First-principles data

LaPtAs [I41md] by r2SCAN => electronic DOS in a window of about ±0.2 eV centered on the Fermi energy 0.412 states/eV per atom
Zn3Ru [P63/mmc] by PBEsol+SOC => electronic DOS in a window of about ±0.2 eV centered on the Fermi energy 0.424 states/eV per atom
Sc2TiAl [Fm-3m] by r2SCAN => electronic DOS in a window of about ±0.2 eV centered on the Fermi energy 0.804 states/eV per atom, avg. Fermi velocity vF 2.783 10⁵ m/s, spin polarisation of the electronic states near the Fermi level 1.41 %, largest on-site spin moment 2.086 μB
In4SSe [C2/m], +2% biaxial strain in the (001) plane by SCAN+rVV10 => electronic DOS in a window of about ±0.2 eV centered on the Fermi energy 0.265 states/eV per atom, strain energy 3.100 meV/atom, average of the two in-plane principal stresses (tension taken as positive) 0.754 GPa
Cd4Bi [P-3m1] by optB86b-vdW => electronic DOS in a window of about ±0.2 eV centered on the Fermi energy 0.393 states/eV per atom
cobalt mononitride (CoN) [F-43m], external pressure of 6 GPa by AM05 => electronic DOS in a window of about ±0.2 eV centered on the Fermi energy 0.687 states/eV per atom, avg. Fermi velocity vF 5.164 10⁵ m/s
ZrNb2C2 [Immm] by r2SCAN => electronic DOS in a window of about ±0.2 eV centered on the Fermi energy 0.297 states/eV per atom
BaSrZn2SiGa [P3m1] by WC (remark: doubtful: the average over energy may be far from the value at the Fermi level itself, and can even change the other way) => electronic DOS in a window of about ±0.2 eV centered on the Fermi energy 0.598 states/eV per atom
AgCu3In2 [P3m1] by PBEsol => electronic DOS in a window of about ±0.2 eV centered on the Fermi energy 0.320 states/eV per atom, orientationally averaged unscreened plasma frequency 7.972 eV, ab-plane unscreened plasma frequency 8.002 eV, ħω_p,c 7.912 eV, ρ × λ (directional average) 8.734 10⁻¹⁶ Ω m², (ρλ)_ab 8.465 10⁻¹⁶ Ω m²
In4NAs2Sb [P3m1] by r2SCAN => electronic DOS in a window of about ±0.2 eV centered on the Fermi energy 0.105 states/eV per atom
MgHg2SSe2 [P3m1] by WC => electronic DOS in a window of about ±0.2 eV centered on the Fermi energy 0.418 states/eV per atom
SrAg5 [P6/mmm], at the lattice parameters of SrMg5 by HISS => electronic DOS in a window of about ±0.2 eV centered on the Fermi energy 0.407 states/eV per atom
CaScLi2Ga2 [P-3m1], +1.5% equibiaxial strain in (0001) by PBEsol => electronic DOS in a window of about ±0.2 eV centered on the Fermi energy 0.637 states/eV per atom, strain energy 3.332 meV/atom, average of the two in-plane principal stresses (tension taken as positive) 1.611 GPa
TaNb2Mo5 [I4/mmm], -1.5% equibiaxial strain in (001) by r2SCAN => electronic DOS in a window of about ±0.2 eV centered on the Fermi energy 0.516 states/eV per atom, strain energy 10.78 meV/atom, average of the two in-plane principal stresses (tension taken as positive) -7.152 GPa
BaZrCu [P4/nmm] by PBEsol => electronic DOS in a window of about ±0.2 eV centered on the Fermi energy 1.187 states/eV per atom, GH 17.59 GPa, VRH-averaged elastic modulus E 45.97 GPa, C11 71.93 GPa, C12 21.97 GPa, C13 28.58 GPa
Y2CuZnAs2O2 [P-4m2], +1.6% equibiaxial strain in (110) by PBEsol => electronic DOS in a window of about ±0.2 eV centered on the Fermi energy 0.185 states/eV per atom, strain energy 3.920 meV/atom, average of the two in-plane principal stresses (tension taken as positive) 2.334 GPa